DFT results

Compound  Symmetry  measured  Theory  Bulk modulus [GPa]
FeNi$_{4}$Pt$_{4}$  I4/mmm, no. 139  -  PBEsol  248
Ag$_{2}$BC$_{2}$  I4/mmm, no. 139  -  HSE06  58
BeHg$_{5}$Se$_{2}$Te$_{4}$  P3m1, no. 156  -  MACE-MPA-0 (machine-learned potential)  39
BeMg$_{2}$O$_{3}$  Cc, no. 9  -  PBEsol  142
AgCu2InS4  I-42m  -  PET-OMat-S (machine-learned potential)  68
C$_{2}$CdSnTi$_{4}$  P-6m2, no. 187  -  PET-OMat-S (machine-learned potential)  120
Ag$_{3}$KSe$_{4}$Zr  P-43m, no. 215  -  HISS  28
AsIn$_{7}$P$_{6}$  R3m, no. 160  -  PBEsol  65
La$_{6}$N$_{4}$SSe  C2/m, no. 12  -  PBEsol  111
O$_{3}$SiZn  Pm-3m, no. 221  O3SiZn (ilmenite): bulk modulus = 216 GPa (K' assumed 4, static compression XRD)  PBEsol  253
Ga$_{5}$HfY$_{2}$  I4mm, no. 107  -  PET-OMat-S (machine-learned potential)  77
Cu2ScAlCl8  C2  -  PBEsol+D3(BJ)-ATM  16
AsLiO$_{4}$Zn  I-4, no. 82  -  PBEsol  57
I$_{6}$Na$_{2}$PbSr  R3, no. 146  -  PET-OMat-S (machine-learned potential)  14
Hg$_{4}$Mg$_{2}$SSe$_{4}$Te  C2/m, no. 12  -  PET-MAD-S 1.6 (machine-learned potential)  58
B$_{2}$Ga$_{2}$LuY$_{3}$  Cm, no. 8  -  MACE-MPA-0 (machine-learned potential)  66
AsLiZn  P4/nmm, no. 129  -  N12  48
PdRh2  I4/mmm  -  PBEsol  258
Mo$_{3}$S$_{6}$Te$_{2}$Ti  P3m1, no. 156  -  HSE06+D3(BJ)  66
NbSnTi$_{2}$  Cmcm, no. 63  -  PET-OMat-S (machine-learned potential)  123
Al4As3Bi  P-43m  -  PBEsol  63
O$_{3}$VZn  Cmcm, no. 63  -  HSE06  132
Au$_{3}$CaMg$_{2}$  P4/mmm, no. 123  -  HSE12  71
GeIn$_{2}$S$_{5}$Sn  R3m, no. 160  -  rVV10  40